BaFeBe2H8 in P-3m1 by the learned potential PET-OMATPES, at its own relaxed structure and not DFT's => volume, as a learned potential alone relaxes it 10.17 Å³ per atom, formation energy, as a learned potential alone relaxes it -0.194 eV per atom, energy above rivals, as a learned potential alone relaxes it 77 meV per atom
monoclinic KCu3Si4O12 in #12 by r2SCAN => volume 12 Å³ per atom
tetragonal Pd2VSn in #139 by r2SCAN => density 9.78 g/cm³, cohesive energy 4.43 eV/atom, states at Fermi level 0.533 per eV per atom
hexagonal ScPtIn in #189 by r2SCAN => density 10.12 g/cm³, cohesive energy 5.06 eV/atom, states at Fermi level 0.75 per eV per atom